Calculated properties

Calculations on vacant O site in freestanding monolayer SnO with r2SCAN+rVV10 with spin–orbit coupling (remark: an unsure charge correction; such values missed their lab check) yield a (+2/+1) thermodynamic transition level above the valence band edge of 0.90 eV, a (+2/+1) thermodynamic transition level below the conduction band edge of 2.51 eV and a defect level ε(+2/+1) with respect to the vacuum level of -4.96 eV.
With r2SCAN+rVV10//rev-vdW-DF2, we obtain for the reaction Ru(cymene)(chd)* → Ru(cyclo[C(C(CH3)2)CHCHC(CH3)CHCH])(chd)* + H* on Ru(10-11) (chd: 1,3-cyclohexadiene, cymene: p-cymene) (remark: this method puts whole depositions too far uphill) a surface reaction energy ΔE, each adsorbate in its own cell of -3.44 eV.
With scalar-relativistic r2SCAN, we obtain for an isolated neutral Ar–Rb atom pair (positive sign corresponds to δ+ on Rb, lowest electronic state obtained) a dipole moment function μ(R) at R = 1.1 Å of 0.47 D, a dipole moment function μ(R) at R = 1.2 Å of 0.58 D, a dipole moment function μ(R) at R = 1.3 Å of -0.35 D, a dipole moment function μ(R) at R = 1.4 Å of -0.44 D, a dipole moment function μ(R) at R = 1.5 Å of -0.31 D and a dipole moment function μ(R) at R = 1.6 Å of -0.02 D.
Calculations on an O atom (bonded to 2 In, 1 Ga and 1 Zn; 2.77 Å from the defect) at interstitial H (charge -1; as H on metal; nearest metals In at 1.9 Å, In at 2.0 Å, In at 2.8 Å, In at 3.1 Å and In at 3.4 Å) in amorphous In-Ga-Zn-O (In:Ga:Zn = 2:2:1) with HSE06 on r2SCAN geometries (remark: such values missed their lab check; a learned potential made the glass; usually not the lowest form at this charge; the sign means little, as η is near 1) yield a NQCC C_Q for ¹⁷O of -1.67 MHz.
With PBEsol + Boltzmann transport with a constant mean free path, we obtain for niobium triselenide [P2_1/m] (r2SCAN cell and atomic positions, with c > a > b) (remark: the same calculation in r2SCAN missed its lab check; without dispersion, so weakly bound layers or chains may lie too far apart; so anisotropic that a polycrystal's value can lie far from the mean; numerically unsure, as it hardly conducts in one direction) an ordinary RH at 295 K (low-field limit, directional average, negative if electron-like) of -45.4 ×10⁻¹⁰ m³/C.
With harmonic transition-state theory on RPBE//rev-vdW-DF2, we obtain for the reaction C2* → 2 C* on Ni/Si-terminated NiSi(010) (axes b < a < c) (remark: the surface itself rearranges) a log10 of the rate constant of the forward reaction in s⁻¹ at 200 °C of -2.1, a log10 of the rate constant of the forward reaction in s⁻¹ at 300 °C of 0.5, a log10 of the rate constant of the forward reaction in s⁻¹ at 400 °C of 2.4 and a log10 of the site-normalized backward rate constant in s⁻¹ at unit coverages, 300 °C of 1.1.
With DD-RSH-CAM, we obtain for chlorine incorporated on the carbon sublattice in 4H-silicon carbide [P6_3mc] (Wyckoff 2b site, 4-fold coordinated by Si, mean neighbour distance 1.88 Å) a ZPL (h⁺ capture at q = +2) of 1.91 eV, a lattice reorganization energy λ (h⁺ capture, initial q = +2) of 0.40 eV, an average phonon energy ⟨ħω⟩ for hole trapping at a defect of charge +2 of 71 meV, a Huang–Rhys factor S (lower bound, hole capture, q = +2) of 5.7, a classical activation barrier to radiationless hole capture at a centre of charge +2 of 1.40 eV and a PL band maximum ħω_max for radiative capture of a VBM hole in charge state +2 of 1.51 eV.
With r²SCAN, we obtain for phosphorus incorporated on the boron sublattice in zinc-blende boron nitride (net charge: +1, unpaired electrons: 1) a P–N distance to the 3 nearest N neighbors of 1.65 angstrom, a k_stretch(P–N) for the 3 nearest N atoms of 22.3 eV/Å², a P–N distance (4th nearest N atom) of 1.75 angstrom and a P–N stretching force constant for the 4th nearest N atom of 8.9 eV/Å².